methylated amorphous SiO2 with 2.8 Si-CH3/nm² and 1.4 OH/nm² (model of SiOCH), H2 adsorbed on a full inhibitor layer of acetic acid (bound by AcOH + OH* → C2H3O2* + H2O; 0.7 per nm²), 1.45 nm² surface unit cell, gas-phase pressure of 10 Pa by transition-state theory on HSE06-D3(BJ)//r²SCAN+rVV10 (remark: r2SCAN+rVV10 missed its lab check on layers' densities and losses; one patch of a glass that a learned potential made; the slab may have a lower form) => log10(equilibrium coverage) of the molecularly adsorbed species at 250 °C, as a fraction of sites and with reactions neglected -7.2